formula; space group; system; theory; remark; result
a free-standing (100) film of 2 cation layers cut from body-centred tetragonal (P42/mnm) GaN; -; indexed on a 5.5 × 5.5 × 3.2 Å cell, bare; r²SCAN+rVV10; "not checked against measurements; the k-mesh can miss a band edge"; "IP (average of both sides) 5.74 eV; electron affinity averaged over both surfaces 3.14 eV; calculated energy gap (counting any surface states) 2.60 eV"
threefold-coordinated C atom (Si_3≡C•) near the interface of SiO2 on polar 4H-SiC faces; -; 0.8 Å into the 4H-SiC from interface 2, the C face, (000-1), of 4H-SiC against SiO2, total charge 0, reaction: among the atoms of C• + HCl, a step that breaks Cl-H and forms Si-Cl and O-H; RPBE; "one path at one site in one model; a more direct path may be much lower; not checked against measurements"; "forward activation energy 1.60 eV; reverse barrier 0.15 eV"
bare Ru(0001); -; "reaction Ti(NMe2)4 → C8H23N4Ti* + H* (by C-H scission; Ti(NMe2)4 = tetrakis(dimethylamido)titanium) at a full inhibitor layer of (dimethylamino)trimethylsilane (bound by SiMe3(NMe2) → SiC5H14N* + ½ H2; 1.9 per nm²), less one molecule per cell,, 1.57 nm² cell, gas at 10 Pa"; transition-state theory on optB88-vdW//r²SCAN+rVV10; "not checked against measurements; an unconfirmed saddle; the inhibitors move aside, over an unknown barrier; with estimated vibrations"; "log10(r_net / s⁻¹) per site at 150 °C, competing reactions neglected 4.2; log10(r_net / s⁻¹) per site at 250 °C, competing reactions neglected 4.2; log10(r_net / s⁻¹) per site at 350 °C, competing reactions neglected 4.1"
Ti5Si3 (titanium silicide); P63/mcm, no. 193; neutral vacant Si site (Va(Si)), removed Si referred to the pure element; RPBE on rescaled r²SCAN geometries; not checked against measurements; energy of formation 3.74 eV
ferroelectric Pca2_1 Hf0.5Zr0.5O2(111) film sandwiched between Ru(0001) electrodes under short-circuit conditions; -; 6 cation planes thick, ordered alloy, hcp Ru strained to fit the film, abrupt single-domain model, polarization counted from cubic fluorite, polarized from bottom to top, with one added H atom just under cation plane 2 from the bottom (by its place in the cubic fluorite), one per 45 Å², neutral cell; RPBE on r²SCAN+rVV10 geometries; not checked against measurements; formation energy of the added H (relative to H2 at 0 K, uncorrected) 0.67 eV
In-Ga-Zn oxide (amorphous, 2:1:1 metal atomic ratio); -; "In atom (neighbours O at 2.08, 2.12, 2.12, 2.18 and 2.26 Å; nearest metal In at 3.17 Å; 6.64 Å from the defect) at an O vacancy holding one H (charge 0; as H on metal; the missing O was bonded to 3 In and 1 Ga; nearest metals In at 1.8 Å, In at 2.4 Å, Ga at 2.5 Å, In at 3.5 Å and In at 3.6 Å)"; LAK on r²SCAN geometries; "not checked against measurements; a learned potential made the glass; the isotropic part lacks core polarization; this form is never the stable one in HSE06"; "A_iso(¹¹⁵In) 105 MHz; A_min(¹¹⁵In) (hyperfine principal value of smallest magnitude) 102 MHz; ¹¹⁵In hyperfine coupling tensor principal component (intermediate in magnitude) 103 MHz; A_max(¹¹⁵In) (hyperfine principal value of largest magnitude) 111 MHz"
Ir(cyclo-C(CHCH3)CHCHCHCH)(CO)2(ads) on Ir(111); -; -; optB88-vdW//rev-vdW-DF2; the same calculation in rev-vdW-DF2 missed its lab check; formation energy ΔEf with respect to solid iridium and gaseous CH4, H2O and H2 7.56 eV
GaAs (gallium arsenide); -; vacant As site (Va(As)), charge 0, spin 1/2, about Cs symmetry, nucleus: As with 4 Ga at 2.45 to 2.46 Å, 6.28 Å from the atom with the most spin, mean of 2 alike; r²SCAN on HSE06 geometries; "this charge is never the stable one; rough, as it's sensitive to the k-mesh"; arsenic-75 quadrupolar coupling constant CQ 7.57 MHz